Calculated properties

YInI6, neutral Y-on-In antisite in a sheet, 32-atom cell by r2SCAN+D3(BJ) => electron affinity 4.55 eV
Pu₄SO₃F₄ (space group I4̄2m) by DFT-PBEsol => Γ-point frequency of the computational cell's topmost phonon branch 442.0 cm-1
BaCF (space group C2/m) by DFT-PBEsol => volume per atom 20.8 A^3/atom
SnGe7Se7Te (space group Pmm2), neutral Se vacancy (site 1 of 5), 32-atom cell, from the pure elements by DFT-PBEsol (remark: doubtful: the cell's symmetry or starting geometry may have kept it from a lower structure) => E_form 2.68 eV
FrRuF₆ (space group R3̄m), point defect Cuᵢ⁰, 24-atom supercell by hybrid DFT (HSE06) => maximum host-atom displacement 0.372 Å
LaPd₆Bi (space group P4/mmm), point defect Ni_Pd (next to 4 La and 8 Pd), 1 of 24 replaced by hybrid DFT (HSE06) => density of states within about 0.4 eV of the Fermi energy 0.291 states/eV per atom
Rh₄SiP (space group R3̄m), point defect C_P, 1 of 4 replaced by DFT-PBEsol => density of states within about 0.4 eV of the Fermi energy 0.532 states/eV per atom
Zr₂Ir₃Ni₃ (space group Pmmm) by DFT (r2SCAN) => formation energy from the elements -0.60 eV per atom